Calculated properties

Within rev-vdW-DF2, the surface reaction IrO(CH₂CHCHCH₂)_ads → Ir(CH₂CHCHCH₂)_ads + O_ads on single-crystal Ir(211) is found to have an abs(ν_imag) at the TS, rigid slab of 256 cm⁻¹ and a q_Bader(ads) at the TS of -0.61 e. Within rev-vdW-DF2, the reaction MoH2Cp2* → MoH2(cyclo[CCHCHCHCH])(Cp)* + H* on Si-terminated tetragonal MoSi2(112) precovered with 15.7 Si per nm² (cell cross-section 1.65 nm^2) (remark: the surface itself rearranges; the layer rearranges into a lower form than its reference; the search may have missed a lower arrangement of the layer; the layer is metastable) is found to have an abs(ν_imag) at the TS, rigid slab of 1286 cm⁻¹, a q_Bader(ads) at the TS of -0.54 e and a ZPE correction to E_a,fwd of -0.21 eV.